substitutional Ru_Si at the coincidence-site interface of C54-structure TiSi2(001) with a graphene bilayer, substituting on the most compressed Si site, one solute atom per 0.59 nm², matched at 1:4 surface cells, rotated by 0.1°, graphene strained by -2.8% and -3.4%, with a the shortest axis and c the longest by r²SCAN+rVV10 (remark: not checked against measurements; an idealized interface, with no sites tried inside the graphene) => energy change on moving the solute from a substitutional site in bulk TiSi2 to the segregation site -0.87 eV
Ni on the Ti site at the (113) twin boundary in C54 TiSi2, substituted atom: Ti, distance to boundary plane: 0.5 Å, area per solute: 0.72 nm², axis convention: a < b < c by r²SCAN (remark: not checked against measurements) => energy change on moving the solute from a substitutional site in bulk TiSi2 to the segregation site -0.39 eV
substitutional W_Ti at the coincidence-site interface of C54-structure TiSi2(001) with WC-structured TaN(0001) terminated by Ta, 1 solute atom/1.38 nm², supercell matching 7:19 surface cells, rotation θ = 4.2°, ε(TaN) = -1.2%, -1.8%, with a < b < c by PBEsol (remark: not checked against measurements; an idealized interface, with no sites tried inside the TaN) => lowest segregation energy, referenced to a substitutional site in bulk TiSi2 (negative values favour segregation) -0.08 eV
substitutional Mn on a Ti site at the C54 TiSi2(001)/Si-terminated 3C-SiC(111) coincidence interface, in place of Ti, 0.8 Å from the interface plane, 0.59 nm² per solute atom, 3:7 surface-cell supercell match, 10.7° in-plane twist, strain of 1.6% and 1% applied to SiC, a < b < c by r²SCAN (remark: not checked against measurements; an idealized interface, with no sites tried inside the SiC) => energy change on moving the solute from a substitutional site in bulk TiSi2 to the segregation site -0.15 eV